DFT results

DFT (PBEsol) gives a neutral Se-on-Po antisite (site 2 of 2) in Cs3 Po1 Se1 in #174 (vs. pure elements, 30 atoms/cell) a defect formation energy of -0.37 eV.